[r²SCAN] orthorhombic gadolinium copper silicide (Gd2CuSi3) (Fmmm): magnetic moment = 0.00 μB per atom
[r²SCAN] orthorhombic barium silver copper sulfide (BaAgCuS2) (Cmme): volume per atom = 22.0 Å^3/atom
[r²SCAN] orthorhombic Sc6Pd5Ag intermetallic (Immm): colour parameter L* = 70, a* value = 12, CIELAB yellow-blue coordinate b* = 26, CIELAB chroma C* = 29
[r²SCAN] cubic barium palladium niobium oxide (Ba2PdNbO6) (Fm-3m): average spin moment per Pd atom including induced moments = 0.95 Bohr magnetons